DFT results

| formula | space group | system | theory | remark | result |
|---|---|---|---|---|---|
| AgSbO3 | Fd-3m | Au substituting for Ag, 1 in 8 | DFT-PBEsol | - | lattice constant a 10.29 Å; mean distance from the doped site to its 6 nearest neighbours 2.544 Å; change in volume per atom -0.018 % |
| triclinic Al2InN6Sc2Y | P1 | C_N center (site 2 of 6), 16.7% C | DFT-PBEsol | doubtful: the moment doesn't fit the electron count, so bands are partly filled on this k-mesh | net spin moment of the cell 0.600 μB; largest spin moment on one atom 0.158 μB |
| orthorhombic ordered In0.625Ga0.125Al0.25P0.75Sb0.25 | Fmm2 | - | PET-OMat-S (machine-learned potential) | - | longitudinal speed of sound in a polycrystal 4.689 km/s; transverse speed of sound in a polycrystal 2.591 km/s; elastic Debye temperature 288.9 K |
| Li3BN2 | I41/amd | neutral B vacancy, 24-atom cell | DFT-PBEsol | - | mean outward shift of the defect site's first shell of neighbours -0.653 Å; largest shift of a host atom 0.856 Å |
| AlBrGaP | - | free-standing 2D crystal | PBEsol+SOC | - | electron affinity 4.95 eV |
| InOBr | Pmmn | sheet, 1 layer | HSE06@PBE | - | ionization potential 7.98 eV |
| monoclinic ordered SnTe0.5SSe0.5 | Cm | - | PBE+D3(BJ) | - | formation energy -0.37 eV/atom |
| trigonal P2SiZn | P3m1 | (11-20) surface, 3.7 Å film | DFT-PBEsol | - | ionization potential 5.78 eV |
| tetragonal Al9Ti2W | P4/mmm | neutral V_Al center (site 1 of 4), 24-atom cell, from the pure elements | DFT-PBEsol | - | formation energy 1.01 eV |
| CuRh2Se4 | I41/amd | neutral Se interstitial, 28-atom cell, from the pure elements | DFT-PBEsol | - | formation energy 2.09 eV |
| tetragonal Pb4S5Sn | I4/mmm | - | DFT-PBE | - | lattice constant a 4.224 Å; lattice constant c 29.92 Å; density 6.892 g/cm³; mean distance to the nearest neighbour 2.963 Å; shortest distance between two atoms 2.928 Å |
| AuAg3 | R-3m | (11-20) surface, 5.8 Å film | DFT (LDA) | doubtful | density of states within about 0.2 eV of the Fermi level 0.413 states/eV per atom |